{"compound": "RbInBr2", "space_group": "Amm2", "method": "r2SCAN+rVV10", "calculated energy band gap [eV]": 1.72}